Computed values

- tetragonal BeAg₂SnSe₄ (#121), (001) biaxial strain, ε_∥ = +2%, ε_⊥ = 0: DFT (r2SCAN) average nearest-neighbour interatomic distance 2.434 Å, shortest Sn–X distance (X in the first shell) 2.601 Å, distance from tin to the furthest atom in its first coordination sphere 2.601 Å
- tetragonal Zr₄Cr₂IrRh (#123): SevenNet-l3i5 (machine-learned potential) bulk modulus B 142 GPa
- monoclinic LaSiO (#12), cell parameters taken from GdSiO: hybrid DFT (HSE06) calculated band-gap energy 0.87 eV
- tetragonal Pb₄SSe₂Te (#121): hybrid DFT (HSE06) calculated band-gap energy 1.02 eV
- orthorhombic YB (#63): rMS-RPBEl average volume per atom 18.6 Å3/atom
- rhombohedral ordered MoSn₀.₅Ge₀.₅ (#160): optB88-vdW (remark: doubtful: it includes the strain energy of another functional's geometry) formation energy 0.31 eV per atom
- cubic Pd₃In (#221): GW (G0W0 from PBEsol) calculated band-gap energy 0.00 eV
- trigonal Mo₂CoNi₂Si₄ (#156): hybrid DFT (HSE06) calculated band-gap energy 0.00 eV
- fcc zirconium: DFT (LDA) DOS within ~0.4 eV of E_F 1.369 states/eV per atom, ω_max(Γ) of the simulation cell 195.2 cm-1
- tetragonal VIr₄Pd₃ (#139): hybrid DFT (HSE06) (remark: without LO-TO splitting) highest optical phonon frequency at Γ 262 cm-1
- rhombohedral Zr₂Ti₅C₃N₄ (#160), (0001)-plane biaxial strain: +2.4%: TASK DOS within ~0.4 eV of E_F 0.305 states/eV per atom
- WCu7 (Fm-3m), on the lattice of WCo7: DFT (PBEsol) average nearest-neighbour interatomic distance 2.487 Å, average nearest-neighbor distance at the 12-coordinate Cu site 2.487 Å
- Sc2FeCo3 (R-3m), +0.8% biaxial strain in the (0001) plane: MACE-MPA-0 (machine-learned potential) average volume per atom 14.0 Å3/atom
- hexagonal Sn₂GePb (#187), (101̄0)-plane biaxial strain: -1.6%: DFT (r2SCAN) average volume per atom 32.8 Å3/atom
- tetragonal Sr₂ZrNbO₆ (#87): DFT (PBEsol) DOS within ~0.2 eV of E_F 0.233 states/eV per atom
- Hf4ZrMn5 (P4/mmm): PET-OMat-S (machine-learned potential) bulk modulus B 133 GPa
- rhombohedral Sr₃Bi₂O₈ (#166): mTASK electron effective mass 0.46 mₑ
- rhombohedral LiLa₂NbO₆ (#146): BEEF-vdW formation energy -3.13 eV per atom
- monoclinic La₄CoAg₂ (#12), pressure: 6 GPa: HSEsol+SOC DOS within ~0.2 eV of E_F 0.663 states/eV per atom
- tetragonal Co₂Ag₂Cu₃ (#107): SOGGA DOS within ~0.2 eV of E_F 0.911 states/eV per atom, spin polarisation near the Fermi level -69.13 %, largest atomic spin magnetic moment 1.822 μB
- MnCo4Ni4 (I4/mmm): MACE-MPA-0 (machine-learned potential) formation energy -0.01 eV per atom
- SrIrCo (Imma): DFT (r2SCAN) net spin moment 0.66 Bohr magnetons per atom
- trigonal Be₃Cd₃SeTe₅ (#156): DFT (PBEsol) electron effective mass 0.14 mₑ
- triclinic ordered SnS₁.₅Se₀.₅ (#2), (001)-plane biaxial strain: -2.4%: PBEsol0 calculated min. direct gap 2.072 eV
- rhombohedral InGa₆As₇ (#160): hybrid DFT (HSE06) calculated min. direct gap 0.958 eV
- monoclinic Ga₂Al₂P₃Sb (#8): GAM average volume per atom 22.9 Å3/atom
- Ta4HfSSe9 (R3m): r2SCAN+rVV10 DOS within ~0.4 eV of E_F 0.548 states/eV per atom
- tetragonal Fe₂ZrSn₂ (#139): DFT (PBEsol) density ρ 8.070 g/cm³, average nearest-neighbour interatomic distance 2.658 Å, lattice constant a 3.844 Å, c-axis length 12.26 Å, average nearest-neighbor distance at the 5-coordinate Sn site 2.598 Å
- rhombohedral Al₇PAs₆ (#160): HSE06+D3(BJ) calculated min. direct gap 2.854 eV
- rhombohedral Ga₆Al₂P₅Sb₃ (#160): PET-OMAD-S (machine-learned potential) C44 31.17 GPa, Poisson's ratio (Hill) 0.279, estimated Vickers hardness (empirical correlation) 5.076 GPa, longitudinal wave speed c_L in a polycrystal 4.969 km/s, aggregate shear-wave velocity V_S 2.750 km/s, θ_D^el 319.9 K
- hexagonal Pt₂Si₃ (#194), (101̄0)-plane biaxial strain: +3%: HSE12s DOS within ~0.2 eV of E_F 0.236 states/eV per atom
- tetragonal Y₄LuSb₅ (#87): MACE-MPA-0 (machine-learned potential) bulk modulus B 59 GPa